Task: estimate the r2SCAN+rVV10 result for a neutral O atom on C's site in hydrogen-terminated 4H-SiC(11-20) surface (1.07 nm² supercell) (remark: includes a rearrangement of the surface; charges from the smooth valence density).
Answer: Bader charge of the O atom (in the top atomic layer) -1.46 e, Bader charge of the O atom (in the second atomic layer) -1.67 e and Bader charge of the O atom (in the fourth atomic layer) -1.71 e

Q: What does HSE06 on r2SCAN geometries give for an In atom (bonded to 5 O; 2.91 Å from the defect) at interstitial H (charge -1; as a hydroxyl; nearest metals Ga at 2.5 Å, Ga at 2.5 Å, Ga at 2.7 Å, Ga at 2.9 Å and Zn at 2.9 Å) in amorphous In-Ga-Zn-O (In:Ga:Zn = 1:4:1) (remark: such values missed their lab check, which had only other elements; a learned potential made the glass; metals trap two of the electrons, and in HSE06 such forms are almost never as stable as charge +1; includes a lasting rearrangement of the glass)?
A: The quadrupole coupling C_Q of ¹¹⁵In is -252 MHz.

Q: What does PBEsol on HSE06 geometries give for a Sn_{Ga}-H_{i} pair in wurtzite gallium nitride (charge +1, spin 1/2, about Cs symmetry, nucleus: H with 1 N at 1.03 Å, part of the defect, 3.57 Å from the atom with the most spin) (remark: this charge is never the stable one)?
A: The isotropic ¹H hyperfine coupling a is 122 MHz, the axial ¹H hyperfine coupling b (A∥ = a + 2b) is 3.42 MHz and the net spin on the atom (in its Voronoi cell) is 0.051 electrons.

Task: estimate the HSE result for the point defect Tc_{Si} in zinc-blende GeSi (an ordered alloy, charge 0, spin 1/2, about D2d symmetry, nucleus: Tc with 4 Ge at 2.42 to 2.43 Å, part of the defect and with the most spin) (remark: not checked against measurements).
Answer: quadrupole coupling eQVzz/h of ⁹⁹Tc -37.3 MHz and field-gradient asymmetry η 0.00

Q: What does HSE06 on r2SCAN geometries give for an In atom (with a share of the trapped electrons; neighbours O at 2.14, 2.18, 2.26 and 2.28 Å; nearest metal In at 2.90 Å; 1.95 Å from the defect) at an O vacancy (charge 0; the missing O was bonded to 4 In; nearest metals In at 1.9 Å, In at 1.9 Å, In at 2.3 Å, In at 2.4 Å and In at 3.8 Å) in a-In-Zn-O (cation ratio In:Zn = 5:1) (remark: such values missed their lab check, which had only other elements; a learned potential made the glass; it may ionize in a larger cell; the sign means little, as η is near 1)?
A: The quadrupole coupling C_Q of ¹¹⁵In is 185 MHz and the field-gradient asymmetry η is 0.99.

Task: estimate the optB86b-vdW on r2SCAN geometries result for Hf migration by the vacancy mechanism in V2N [P-31m] (on V's site, paired with a vacancy of V, rich limits set by the pure elements or spontaneous vacancies, ignoring other compounds) (remark: the same calculation in r2SCAN missed its lab check; diffusion in real samples may be far faster).
Answer: activation energy of diffusion with equilibrium vacancies (V-rich) 5.22 eV and activation energy of diffusion with equilibrium vacancies (N-rich) 3.57 eV

Task: estimate the PBEsol ΔSCF on HSE06 geometries result for a Ga atom (bonded to 4 O at 1.81 to 1.89 Å; 2.4 Å from the defect's centre; 0.4 Å into the amorphous InGa3Zn2O8 from the interface) at an O vacancy (charge +2; 0.2 Å into the amorphous InGa3Zn2O8 from the interface) in a stack of amorphous InGa3Zn2O8 capped with amorphous Al2O3 (remark: atoms' shifts narrowly missed their lab check; one small model of the interface; includes a wider rearrangement of the stack).
Answer: core-level Ga 2p binding-energy shift (relative to the mean line inside the amorphous InGa3Zn2O8 without the defect) 0.56 eV, initial-state part of the Ga 2p shift (relative to the mean line inside the amorphous InGa3Zn2O8 without the defect) 0.42 eV and final-state (screening) part of the Ga 2p shift (relative to the mean line inside the amorphous InGa3Zn2O8 without the defect) 0.14 eV

Q: What does HSE give for a Hf_{Zr}-Ti_{Zr} pair in baddeleyite (zirconia) (charge -1, spin 1/2, about C1 symmetry, nucleus: O with 2 Zr at 2.04 to 2.06 Å and 1 Ti at 2.06 Å, 2.06 Å from the atom with the most spin)?
A: The isotropic ¹⁷O hyperfine coupling a is 2.85 MHz, the axial ¹⁷O hyperfine coupling b (A∥ = a + 2b) is -1.10 MHz, the quadrupole coupling eQVzz/h of ¹⁷O is -0.54 MHz, the field-gradient asymmetry η is 0.83, the net spin on the atom (in its Voronoi cell) is 0.000 electrons and the net p spin on the atom (in its PAW sphere) is -0.006 electrons.

Task: estimate the result of a mean-field microkinetic model on rev-vdW-DF2 (worse than guessing on published processes) for Ru growth on Ru(0001) by thermal ALD with alternating pulses of Ru(DMPD)2 and HCOOH (doses: 10 Pa for 2 s then 100 Pa for 10 s, with 5 s purges, dmpd: 2,4-dimethylpentadienyl) (remark: this model missed its lab check; the model has no sink for the precursor's carbon, so any that stays limits growth; self-limited growth, with solid C favoured).
Answer: net Ru growth per cycle (300 °C) 0.52 atoms/nm²

Q: What does PBEsol ΔSCF on r2SCAN+rVV10 geometries give for a surface F atom (bonded to Ti, and to Mo of the adsorbate; level with the adsorbate-free surface's top heavy atom) beside reacted MoO2Cl2 (turned into Cl2FMoO2 (with F from the slab, on F and Ti)) on fluorinated anatase TiO2(101) slab with F densities of 5.2 nm⁻² (terminal) and 5.2 nm⁻² (bridging) (adsorbed at an areal density of 0.86/nm²) (remark: its lab check passed, but had no case like this; other products may be lower)?
A: The core-level F 1s binding energy (from the vacuum level of the adsorbate-free surface, calibrated to one measured line) is 691.24 eV.

Task: estimate the r2SCAN+rVV10 result for the band of the wag of NH2 bonded to Hf and Si (mixed with the twist of NH2 bonded to Hf and Si; the higher in wavenumber of 2 such; one mode per cell) at the reacting site before the step N-HfCl2(NH2)* + NH3 → N-HfCl(NH2)2* + HCl (earlier: HfCl4 binds at N-H and loses Cl as HCl, then NH3 replaces the grafted group's Cl with NH2, releasing HCl) on β-Si3N4(0001) with 6.0 NH2 and 6.0 NH per nm² (1.5 nm² cell).
Answer: share of the named motion in the band 72 %

Q: What does RPBE//r2SCAN+rVV10 give for the reaction O-H* + O-Mg(OH)* → (O)2Mg* + H2O (condensation; following O-H* + MgCp2 → O-Mg(C5H5)* + CpH and then O-Mg(C5H5)* + H2O → O-Mg(OH)* + CpH; the grafted Mg is bonded to two O and one OH of the surface) on hydroxylated m-HfO2(-111) (2.3 terminal OH nm⁻², 2.3 bridging OH nm⁻²) (1.31 nm² supercell) (remark: not checked against measurements)?
A: The activation barrier is 1.04 eV, the reverse barrier (from the adsorbed products) is 0.05 eV and the overall barrier (largest rise from any state to a later one, desorption included) is 1.91 eV.

Task: estimate the r2SCAN+rVV10 result for the reaction O-H* + Si(NCO)4 → O-Si(NCO)3* + HNCO (first ligand exchange) on hydroxylated α-Al2O3(0001) (15.3 bridging OH nm⁻²) (1.37 nm² supercell).
Answer: length of the new Si-O bond in the product 1.59 Å

Q: What does r2SCAN ΔSCF give for the point defect Pd_{Si} in 4H-silicon carbide [P63mc, #186] (4H polytype, charge +2, on the Si site with 4 C at 1.89 to 1.90 Å, atom: C with 3 Si at 1.90 Å and 1 Pd at 2.02 Å, 2.0 Å from the defect) (remark: such values missed their lab check; less sure, as charge may have moved towards the hole)?
A: The core-level C 1s binding-energy shift (relative to the same site in the perfect crystal) is 1.45 eV, the core-level C 1s binding-energy shift (relative to the mean over C's sites in the perfect crystal) is 1.47 eV and the final-state (screening) part of the C 1s shift (relative to the same site in the perfect crystal) is -0.75 eV.

Task: estimate the RPBE result for diffusion of Ag through the fcc Ir lattice (remark: the same calculation in r2SCAN missed its lab check).
Answer: energy of the substitutional Ag above the most stable state of Ag there 0.00 eV and energy of the pair of substitutional Ag and a vacancy on Ir sites above the most stable state of Ag there 1.36 eV

Q: What does rev-vdW-DF2 give for the band of the antisymmetric Ti-N stretch of N bonded to Mo and five Ti (mixed with the N-Mo stretch of Mo bonded to Cl, N and two O; the higher in wavenumber of 2 such; one mode per cell) at the reacting site after the step MoO2Cl2 → MoO2Cl* + Cl* on clean TiN(100) (cell area 1.2 nm²) (remark: such values missed their lab check in r2SCAN+rVV10; the product may have lower forms)?
A: The harmonic wavenumber is 612 cm-1.